transition-state theory on HSE06-D3(BJ)//r2SCAN+rVV10 run on H-terminated Si(001)-(2×1) apart from the reaction site, with one P atom in the nearest equivalent top-layer site not bonded to the reaction site, reaction Si2H6(g) → SiH3* + SiH3* (dissociative adsorption) at the two atoms of one dimer (bare Si and bare Si), no H on P, 2.36 nm² cell (remark: r2SCAN+rVV10 missed its lab check on barriers) finished: log k (base 10, s⁻¹) referenced to the adsorbed state, T = 800 °C = 10.2, log k (base 10, s⁻¹) referenced to the adsorbed state, T = 1000 °C = 10.6
transition-state theory on optB88-vdW//r2SCAN+rVV10 run on amorphous InGaZnO4 with 6.9 OH per nm², HfCl4 adsorbed on a full inhibitor layer of aniline (bound by aniline + OH* → C6H6N* + H2O; 4.3 per nm²), 1.16 nm² cell, gas at 10 Pa (remark: not checked against measurements; one patch of a glass that a learned potential made; the slab has a lower form; with estimated vibrations) finished: lg θeq for molecular adsorption at 250 °C, with no reactions considered = -7.0